Formula	Space group	Theory	Result
SrLaNi2Sb2	P-3m1	DFT-r2SCAN	electrons per atom (filled shells, La 5d) 2.1; band centre from the Fermi level (filled shells, La 5d) -2.30 eV; electrons per atom (filled shells, La 4f) 0.2; band centre from the Fermi level (filled shells, La 4f) -1.33 eV; electrons per atom (filled shells, Ni 3d) 9.0; band centre from the Fermi level (filled shells, Ni 3d) -1.25 eV
monoclinic MnIrGe2	C2/m	DFT-r2SCAN	volume 15.6 Å³ per atom
orthorhombic Ti6Ir5Cu	Immm	DFT-r2SCAN	mean Bader basin volume (Ti) 9.2 Å³; mean Bader basin volume (Ir) 21.6 Å³; mean Bader basin volume (Cu) 14.2 Å³
monoclinic Rb3Pr2SmO6	C2/m	DFT-r2SCAN	nearest neighbours (Sm–O) 2.39 Å; nearest neighbours (Pr–O) 2.44 Å; nearest neighbours (Rb–O) 2.94 Å